| compound | space group | system | method | remark | ¹⁷O quadrupolar coupling constant C_Q [MHz] | Voronoi atomic spin population ρ [electrons] |
|---|---|---|---|---|---|---|
| monoclinic HfO₂ | P2₁/c | substitutional S impurity at the O site, charge +3, spin 1/2, on the O site with 3 Hf at a mean 2.08 Å, about C1 symmetry, nucleus: O with 1 S at 1.70 Å and 3 Hf at 2.21 to 2.33 Å, 1.7 Å from the atom with the most spin | r2SCAN on HSE06 geometries | this charge is never the stable one | -7.35 | 0.137 |